wurtzite AlSb (+2.4% (0001) biaxial strain, out-of-plane dimension fixed) was studied in r2SCAN meta-GGA, where its strain energy equals 14.02 meV per atom and its average in-plane stress (σ<sub>xx</sub> + σ<sub>yy</sub>)/2 (tensile > 0) equals 3.012 GPa.
Within DFT (PBEsol), BiFeO<sub>3</sub> [#161] (+1% (0001) biaxial strain, out-of-plane dimension fixed) (remark: not the ground state; doubtful) is found to have a strain energy of 1.887 meV per atom.
AuMgNa<sub>4</sub> [#97] (biaxially strained by +3% in the (110) plane) was studied in MACE-MPA-0 (machine-learned potential), where its strain energy equals 5.716 meV per atom and its average in-plane stress (σ<sub>xx</sub> + σ<sub>yy</sub>)/2 (tensile > 0) equals 0.996 GPa.
IrCo3Si4 [R3] (-3% biaxial strain in the (0001) plane) was studied in MACE-MPA-0 (machine-learned potential), where its strain energy equals 29.42 meV per atom and its average in-plane stress (σ<sub>xx</sub> + σ<sub>yy</sub>)/2 (tensile > 0) equals -14.31 GPa.
Ga2AlPAs2 [Imm2] (+2.4% uniaxial strain along [001], other dimensions held) was studied in PET-OMat-S+D3(BJ) (machine-learned potential), where its strain energy equals 4.239 meV per atom and its uniaxial stress (tension positive) equals 2.578 GPa.
Co4GeSi3 [R3] (+1.5% uniaxial strain along [0001]) was studied in DFT-LDA, where its strain energy equals 2.234 meV per atom and its uniaxial stress (tension positive) equals 4.450 GPa.
Within DFT (PBEsol), HfO<sub>4</sub>Zr [#59] (biaxially strained by -1% in the (001) plane) is found to have a strain energy of 4.414 meV per atom and an average in-plane stress (σ<sub>xx</sub> + σ<sub>yy</sub>)/2 (tensile > 0) of -6.126 GPa.
MoO<sub>9</sub>W<sub>2</sub> [#65] (biaxially strained by -1.5% in the (001) plane) was studied in DFT (PBEsol), where its strain energy equals 10.60 meV per atom and its average in-plane stress (σ<sub>xx</sub> + σ<sub>yy</sub>)/2 (tensile > 0) equals -7.301 GPa.
Ba<sub>2</sub>O<sub>6</sub>SnTi [#225] (biaxially strained by -1% in the (001) plane) was studied in DFT (PBE), where its strain energy equals 2.769 meV per atom and its average in-plane stress (σ<sub>xx</sub> + σ<sub>yy</sub>)/2 (tensile > 0) equals -3.047 GPa.
K<sub>2</sub>NbO<sub>6</sub>Ta [#123] (under +3.6% shear between [001] and [100]) was studied in PET-OMAD-S (machine-learned potential), where its strain energy equals 4.668 meV per atom and its τ<sub>shear</sub> equals 3.284 GPa.
As<sub>2</sub>GeZn [#160] (under +1.8% shear between [1-100] and [0001]) was studied in PET-OMAD-S (machine-learned potential), where its strain energy equals 0.561 meV per atom and its τ<sub>shear</sub> equals 0.455 GPa.
C<sub>6</sub>MoNb<sub>3</sub>Ta<sub>2</sub> [#156] (biaxially strained by -1% in the (11-20) plane) was studied in PET-OMat-S (machine-learned potential), where its strain energy equals 3.911 meV per atom and its average in-plane stress (σ<sub>xx</sub> + σ<sub>yy</sub>)/2 (tensile > 0) equals -5.667 GPa.
willemite-II Si3N4 [I-43d] (+3% biaxial strain in the (001) plane, other dimensions held) was studied in vdW-DF-C09, where its strain energy equals 28.61 meV per atom and its average in-plane stress (σ<sub>xx</sub> + σ<sub>yy</sub>)/2 (tensile > 0) equals 14.88 GPa.
Within PBE+D3(BJ), BiSn [#225] (uniaxial strain ε = +2% along [110]) is found to have a strain energy of 1.074 meV per atom and a uniaxial stress (tension positive) of 0.572 GPa.
Within DFT (PBEsol), Li<sub>3</sub>N [#191] (+2% (0001) biaxial strain, out-of-plane dimension fixed) is found to have a strain energy of 3.957 meV per atom and an average in-plane stress (σ<sub>xx</sub> + σ<sub>yy</sub>)/2 (tensile > 0) of 2.860 GPa.
Within MACE-MPA-0 (machine-learned potential), Mo5Cr2 [Fmmm] (-1% biaxial strain in the (001) plane) is found to have a strain energy of 4.430 meV per atom and an average in-plane stress (σ<sub>xx</sub> + σ<sub>yy</sub>)/2 (tensile > 0) of -4.935 GPa.
Within DFT (PBEsol), Cu<sub>9</sub>NiPt<sub>2</sub> [#123] (under +1.2% shear between [001] and [100]) is found to have a strain energy of 0.492 meV per atom.
α-Al<sub>2</sub>O<sub>3</sub> (-3.6% (0001) biaxial strain, out-of-plane dimension fixed) was studied in rigid-ion Morse (force field), where its strain energy equals 50.41 meV per atom and its average in-plane stress (σ<sub>xx</sub> + σ<sub>yy</sub>)/2 (tensile > 0) equals -29.12 GPa.
Within PBE+D3(BJ), GaIn<sub>3</sub>Se<sub>2</sub>Te<sub>2</sub> [#156] (biaxially strained by +3% in the (0001) plane) is found to have a strain energy of 10.34 meV per atom and an average in-plane stress (σ<sub>xx</sub> + σ<sub>yy</sub>)/2 (tensile > 0) of 1.779 GPa.
AgNaO [#139] (+2% strain along [001], no Poisson relaxation) was studied in DFT (PBE), where its strain energy equals 1.224 meV per atom and its uniaxial stress (tension positive) equals 1.246 GPa.
Within PET-OMAD-S (machine-learned potential), Mg<sub>2</sub>STe<sub>3</sub>Zn<sub>2</sub> [#6] (biaxially strained by +1.6% in the (001) plane) is found to have a strain energy of 3.448 meV per atom and an average in-plane stress (σ<sub>xx</sub> + σ<sub>yy</sub>)/2 (tensile > 0) of 1.194 GPa.
Within DFT (PBEsol), inverse perovskite Ca<sub>3</sub>OSn (under +4.5% shear between [001] and [110]) is found to have a strain energy of 7.344 meV per atom and a τ<sub>shear</sub> of 2.424 GPa.
Within MACE-MPA-0 (machine-learned potential), SrLaFe2O6 [P4/mmm] (+2% uniaxial strain along [001]) is found to have a strain energy of 2.604 meV per atom and a uniaxial stress (tension positive) of 3.337 GPa.
Within PET-MAD-S 1.6 (machine-learned potential), Cs<sub>4</sub>S<sub>4</sub>Sn [#215] (uniaxial strain ε = +1.5% along [110]) is found to have a strain energy of 0.486 meV per atom and a uniaxial stress (tension positive) of 0.289 GPa.
Within DFT (PBE), CGeRb<sub>4</sub>S<sub>2</sub>Si<sub>2</sub> [#8] (uniaxial strain ε = +0.8% along [100]) is found to have a strain energy of 0.138 meV per atom and a uniaxial stress (tension positive) of 0.215 GPa.
MnNi<sub>6</sub>Pt [#225] (uniaxial strain ε = +0.75% along [001]) was studied in PET-OMat-S (machine-learned potential), where its strain energy equals 0.307 meV per atom and its uniaxial stress (tension positive) equals 1.132 GPa.
Nb<sub>4</sub>Ru<sub>8</sub>TaTi<sub>3</sub> [#99] (biaxially strained by +1% in the (100) plane) was studied in r2SCAN meta-GGA (remark: doubtful), where its strain energy equals 3.736 meV per atom.
Within MACE-MPA-0 (machine-learned potential), Al<sub>2</sub>GaInO<sub>6</sub> [#146] (uniaxial strain ε = -1.5% along [11-20]) is found to have a strain energy of 1.949 meV per atom and a uniaxial stress (tension positive) of -4.171 GPa.
MgZnO2 [P4/mmm] (+0.75% biaxial strain in the (001) plane) was studied in WC, where its strain energy equals 0.653 meV per atom and its average in-plane stress (σ<sub>xx</sub> + σ<sub>yy</sub>)/2 (tensile > 0) equals 2.150 GPa.
Within Stillinger-Weber (force field), Se<sub>7</sub>TeZn<sub>8</sub> [#160] (uniaxial strain ε = +0.75% along [0001]) is found to have a strain energy of 0.336 meV per atom and a uniaxial stress (tension positive) of 0.613 GPa.
AlPS<sub>2</sub>Te<sub>2</sub> [#5] (+3% (001) biaxial strain, out-of-plane dimension fixed) was studied in PBE+D3, where its strain energy equals 3.562 meV per atom and its average in-plane stress (σ<sub>xx</sub> + σ<sub>yy</sub>)/2 (tensile > 0) equals 0.662 GPa.
Within PET-OMat-S (machine-learned potential), Al<sub>4</sub>PdZn [#97] (biaxially strained by +2.4% in the (100) plane) is found to have a strain energy of 6.405 meV per atom and an average in-plane stress (σ<sub>xx</sub> + σ<sub>yy</sub>)/2 (tensile > 0) of 2.520 GPa.